DFT results

Within r²SCAN, SrInAsO (space group P6₃mc) (at 300 K) is found to have a frequency at 50% cumulative lattice thermal conductivity of 53 cm⁻¹ and a frequency at 90% cumulative lattice thermal conductivity of 121 cm⁻¹.

Rb₂Ni₃S₄ (space group Fmmm) (at 300 K) was studied in r²SCAN, where its frequency at 50% cumulative lattice thermal conductivity equals 56 cm⁻¹ and its frequency at 90% cumulative lattice thermal conductivity equals 170 cm⁻¹.